First-principles data

At the DFT-LDA level, a 2D sheet of Sb2STe2 [R3m, No. 160] (2 layers thick) shows a theoretical band gap of 0.29 eV.
Experimentally, C (graphene) has a band gap of 0.0 eV (monolayer, large-area graphene, zero-gap). According to WC, a sheet of C [R-3m] (2 layers) has a theoretical band gap of 0.00 eV.